DFT results

Crystal; Symmetry; System; Functional; Remark; Result
one Ru atom on free-standing monolayer h-BN with a four-atom hole (one N and its three neighbours); -; -; HSE06+rVV10 on r²SCAN+rVV10 geometries; the same calculation in r2SCAN+rVV10 missed its lab check; "binding energy at the most stable site, relative to the free atom (positive = bound) 8.10 eV; energy at the global minimum site vs. adatom on the pristine sheet -7.30 eV"
reaction Ir(Me-amd)(CO)* → Ir(Me-amd)* + CO* on Al/Ir-terminated IrAl(110); -; Me-amd: N,N'-dimethylacetamidinate; rev-vdW-DF2; -; "d_TS(Ir-C), breaking bond 2.51 Å; TS imaginary mode frequency with a frozen slab (absolute value) 251 cm^-1; transition-state net Bader charge of the adsorbate -1.50 e; ZPE correction to E_a,fwd -0.05 eV"
amorphous multicomponent oxide with In, Ga and Zn cations in a mole ratio of 3:2:1; -; "O atom (bonded to 4 In; 3.71 Å from the defect) at an O vacancy holding one H (charge -1; as H on metal; the missing O was bonded to 2 In and 2 Ga; nearest metals Ga at 2.0 Å, In at 2.1 Å, In at 2.2 Å, Ga at 2.2 Å and In at 3.5 Å)"; r2SCAN meta-GGA; "such values missed their lab check; a learned potential made the glass; metals trap two of the electrons, and in HSE06 such forms are almost never as stable as charge +1"; "oxygen-17 quadrupolar coupling C_Q 3.41 MHz; η (EFG) 0.36"
hydroxylated m-ZrO2(-111), bridging OH coverage 4.5 nm⁻²; -; "reaction C6H11* + H2O → C6H12O + H* at a full inhibitor layer of 3-hexyne (bound by hexyne + H* → C6H11*; 3.0 per nm²), surface cell area 1.33 nm², p = 10 Pa"; transition-state theory on ωB97M-V//r²SCAN+rVV10; "r2SCAN+rVV10 missed its lab check on layers' densities and losses; a higher saddle may lie on the way; with estimated vibrations"; log10 of the first-order rate constant for reaction of the adsorbed species, in s⁻¹, at 250 °C -14.5
W(110) with 0.9 I per nm² on its terrace; -; etch step *WI3 + *I → WI4(g) (the W is an adatom, and takes I from the terrace), 1.13 nm² cell; RPBE//r²SCAN+rVV10; "not checked against measurements; the open-shell product is less sure"; desorption energy of the gas-phase product from its most stable adsorbed configuration found 4.70 eV
4H-SiC; P63mc; B on Si's site next to a vacancy of Si, on the hexagonal site of Si and the hexagonal site of Si, net spin 1 μB at charge 0 and 0 μB at charge -1; HSE06 hybrid DFT; "the same atoms are lower as another defect; may be a broken-symmetry spin state; the spin is unsure; from an extrapolated curve; such barriers missed their lab check, and real ones can be far lower"; "classical activation energy for electron capture at charge 0, from the CC diagram 0.75 eV; classical hole capture barrier at charge -1 from the configuration coordinate diagram 0.38 eV"
aqueous half-reaction [TeOF5]⁻ + 2 H⁺ + 2 e⁻ ⇌ [TeF5]⁻ + H2O; -; -; r²SCAN-D4/SMD//B3LYP-D4 with no outer waters; "the same calculation in ωB97M-V/SMD missed its lab check; the method's mean absolute error on like measurements is 0.26 V"; standard reduction potential on the SHE scale 1.22 V
alpha-Al2O3; No. 167; point defect Mg_Al, net charge +1, spin quantum number 1, approx. C1 local symmetry; r²SCAN on HSE06 geometries; -; "total net spin on aluminum atoms -0.04 electrons; total net spin on magnesium atoms 0.01 electrons; total net spin on oxygen atoms 2.03 electrons"
gas-phase dissociative electron attachment e⁻ + Si(OH)(OEt)3 → Si(OEt)3 + OH⁻; -; -; r²SCAN-D4//ωB97X-D3(BJ); not checked against measurements; thermochemical reaction threshold ΔE(0 K) 4.00 eV
zinc-blende GaSb; F-43m; P on Ga's site, neutral; HSE06 hybrid DFT; "rough, as its electronic state depends on the k-points; the force constants are rough"; radial force constant k_r between P and each of its 4 nearest Sb neighbours 3.3 eV/Å²
gaseous AlCl3(PMe3); -; name: trichloro(trimethylphosphine)aluminium; binary-encounter-Bethe (BEB) theory on Hartree-Fock orbitals with an ωB97M-V threshold; not checked against measurements; "electron collisional ionisation rate coefficient in a Maxwellian plasma with kT_e = 2 eV 4e-16 m³/s; electron collisional ionisation rate coefficient in a Maxwellian plasma with kT_e = 3 eV 3.8e-15 m³/s; electron collisional ionisation rate coefficient in a Maxwellian plasma with kT_e = 5 eV 2.8e-14 m³/s; electron collisional ionisation rate coefficient in a Maxwellian plasma with kT_e = 10 eV 1.6e-13 m³/s"
the gas-phase dissociative electron attachment e⁻ + SbH2Me → SbHMe⁻ + H; -; -; PBE0-D3(BJ)//ωB97X-D3(BJ); not checked against measurements; thermochemical reaction threshold ΔE(0 K) 1.69 eV
α-quartz SiO2; -; (As_Si–C_Si) defect complex, charge +1, C1 symmetry, local vibrational mode: the 2nd highest of 2; RPBE at r²SCAN's lattice; its lab check passed, but had no case like this; harmonic frequency 1430 cm^-1
V_O + 2 H near the a-Al2O3/a-In3GaZn2O8 interface; -; distance from interface 2 into the amorphous In3GaZn2O8: 6.7 Å; HSE06 hybrid DFT; "one site in one model; the defect moves or rebonds away from this site; a lower structure may be missing; the passivant doesn't stay bonded at the defect; an unsure charge correction; not checked against measurements"; "E_bind(2 H) referenced to free atoms, positive for binding, at E_F = E_V of a-In3GaZn2O8 9.63 eV; E_b relative to 2 free H atoms (positive if bound), E_F at midgap of a-In3GaZn2O8 7.36 eV; −ΔE for the capture of 2 free H atoms, E_F at the CBM of a-In3GaZn2O8 5.10 eV"
Si(100)-(2×1) with mixed OH/H termination (one OH and one H on every dimer, all OH on a common side of the row) in which 1.7 OH/nm² have been swapped for F; -; lateral cell area of 1.18 nm²; r²SCAN+rVV10; from a provisional projection; "mean F-Si ICOHP for added fluorine bonded to 1 Si -7.90 eV; mean F-Si bond order (ICOBI) for added F bonded to 1 Si 0.64"
Se-site H in free-standing 2H-WSe2 single layer; -; -; rev-vdW-DF2; such values missed their lab check; "E(0/+) - E_VBM 0.37 eV; E_CBM - E(0/+) 1.23 eV; defect level ε(+1/0) with respect to the vacuum level -4.94 eV; E(-/0) - E_VBM 1.23 eV; E_CBM - E(-/0) 0.37 eV; defect level ε(0/-1) with respect to the vacuum level -4.09 eV"
reaction IrO* → Ir* + O* on Ir(111) precovered with 7.8 O per nm²; -; simulation cell of 1.03 nm² in the surface plane; harmonic transition-state theory on r²SCAN+rVV10//rev-vdW-DF2; "the same calculation in rev-vdW-DF2 missed its lab check on clean surfaces' barriers; may be too fast, as any rise to the separated fragments isn't counted"; "lg(k_fwd/s⁻¹) at 200 °C -13.7; lg(k_fwd/s⁻¹) at 300 °C -9.2; lg(k_fwd/s⁻¹) at 400 °C -6.0"
SiH2(NHtBu)2 adsorbed on Ru(0001), with a full layer of H in fcc hollows; -; adsorbed without dissociation, 0.63/nm²; vdW-DF2; "not checked against measurements; at best metastable, as a reacted form is lower in r2SCAN+rVV10"; adsorbate binding energy E_b (more negative = stronger binding) 0.40 eV
SrZrO3; No. 62; -; r²SCAN+rVV10; this method missed its lab check; computed VBM–CBM gap 4.3 eV
MFM capacitor at V = 0 (film: Pca21 Hf0.5Zr0.5O2 (001), both electrodes: W (110)); -; thickness: 8 cation planes, alloy: ordered, electrodes: bcc W strained to the film, model: abrupt, single-domain, P reference: cubic fluorite, top interface: 100% Y on the outermost cation sites and 1/2 O removed per site, P direction: top to bottom; HSE06 band edges on the r²SCAN+rVV10 line-up; this method missed its lab check; "electron barrier height for polarization directed away from the interface 3.04 eV; electron Schottky barrier height with polarization pointing toward the interface 2.38 eV; hole barrier Φ_h at the interface with negative bound polarization charge 2.73 eV; φ_Bp at the interface where P points from the film into the electrode 3.40 eV"
GaP; No. 216; tensile axis ∥ [110], all other σ_ij = 0; r2SCAN meta-GGA; -; "ε_trans (⊥ load, ⊥ [001]) at ε_axial = +15% 0.1 %; ε_trans (⊥ load, ⊥ [001]) at ε_axial = +17.5% 0.2 %; ε_trans (⊥ load, ⊥ [001]) at ε_axial = +20% 0.3 %; ε_trans (⊥ load, ⊥ [001]) at ε_axial = +22.5% 0.4 %; ε_trans (⊥ load, ⊥ [001]) at ε_axial = +25% 0.4 %; ε_trans (⊥ load, ⊥ [001]) at ε_axial = +27.5% 0.4 %"
GaAs; No. 216; substitutional Zn on the Ga site at the (111) extrinsic stacking fault, in the q = -1 charge state; PBEsol on rescaled r²SCAN geometries (VASP); "not checked against measurements; uncertain by about 0.005 eV from the potential step across the fault"; "dopant segregation energy at the site closest to the fault plane, taken from the side of the polar fault with the lower dopant energy, negative values meaning segregation is favored 0.017 eV; minimum segregation energy over sites near the planar fault, for the side of the polar fault on which the defect has the lower energy, negative if bound to the fault 0.009 eV"
SiH3SiHSiH3 adsorbed on Si/Ti-terminated C54-TiSi2(131) (axes a < b < c); -; -; rev-vdW-DF2; -; "shortest bond from adsorbate Si to surface Si 2.36 Å; shortest Si–Ti bond length between adsorbate and surface 2.64 Å; shortest H–Ti bond length between adsorbate and surface 1.84 Å; longest Si-H bond length in the adsorbate 1.67 Å; maximum Si–Si bond distance in the adsorbate 2.60 Å"
silyl-transfer reaction ScBr3 + SiH4 → Sc(SiH3)Br2 + HBr in the gas phase; -; -; collision-limit rate theory on ωB97M-V//ωB97X-D3(BJ); "not checked against measurements; no saddle was found, and the real rate may be far lower"; "base-10 logarithm of an upper bound on the probability of reaction per collision (100 °C, high-pressure limit) -29.6; base-10 logarithm of an upper bound on the probability of reaction per collision (200 °C, high-pressure limit) -23.1; base-10 logarithm of an upper bound on the probability of reaction per collision (300 °C, high-pressure limit) -18.8; base-10 logarithm of an upper bound on the probability of reaction per collision (400 °C, high-pressure limit) -15.8"